Simulation summary

With DFT-PBEsol, we obtain for rhombohedral GeSb2Se2Te2 (R-3m) (ε_biax = -1.5% in the (0001) plane) a density of states within about 0.2 eV of the Fermi level of 0.175 states/eV per atom, an energy relative to the unstrained cell of 2.305 meV/atom and a mean in-plane stress, positive in tension of -0.819 GPa.
With AM05, we obtain for orthorhombic In3AlNSb3 (Pmm2) (ε_biax = -0.5% in the (001) plane) a density of states within about 0.2 eV of the Fermi level of 0.228 states/eV per atom.
With SCAN, we obtain for cubic ordered Ta0.5Nb0.5Co2 (F-43m) (without spin polarization) a density of states within about 0.2 eV of the Fermi level of 1.420 states/eV per atom.
With PW91, we obtain for tetragonal SrHfCu2Sb4 (P4mm) (at 2 GPa) a density of states within about 0.2 eV of the Fermi level of 0.369 states/eV per atom.
With DFT-PBE, we obtain for beta1-NiZn (-2.4% (001) biaxial strain, out-of-plane dimension fixed) a density of states within about 0.2 eV of the Fermi level of 0.305 states/eV per atom, a mean Fermi velocity of 7.433 10⁵ m/s, an energy relative to the unstrained cell of 15.21 meV/atom and a mean in-plane stress, positive in tension of -8.408 GPa.
With WC, we obtain for monoclinic W7Cr (C2/m) a density of states within about 0.2 eV of the Fermi level of 0.533 states/eV per atom.
Calculations on monoclinic PdNi3GeSi3 (Pm) with SCAN yield a density of states within about 0.2 eV of the Fermi level of 0.249 states/eV per atom.
With AM05, we obtain for CsCl-type cobalt aluminide (at 10 GPa) a density of states within about 0.2 eV of the Fermi level of 0.404 states/eV per atom and a mean Fermi velocity of 3.308 10⁵ m/s.
Calculations on cubic Ga4C (P-43m) (at 8 GPa) with DFT (LDA) yield a density of states within about 0.2 eV of the Fermi level of 0.298 states/eV per atom.
Calculations on trigonal MnCoAsBr (P3m1) (at 4 GPa) with AM05 yield a density of states within about 0.2 eV of the Fermi level of 0.750 states/eV per atom, a mean Fermi velocity of 2.252 10⁵ m/s, a spin polarisation near the Fermi level of -21.77 % and a largest spin moment on one atom of 2.869 μB.
With DFT-PBE, we obtain for cubic AlCu (Pm-3m) (at 2 GPa) a density of states within about 0.2 eV of the Fermi level of 0.337 states/eV per atom.
With DFT-PBEsol, we obtain for hexagonal Sc6GaTe2 (P-62m) a density of states within about 0.2 eV of the Fermi level of 1.187 states/eV per atom, a shear modulus (Hill average) of 46.46 GPa, a Young's modulus (Hill average) of 116.0 GPa, an elastic constant C11 of 139.4 GPa, an elastic constant C12 of 55.88 GPa and an elastic constant C13 of 48.92 GPa.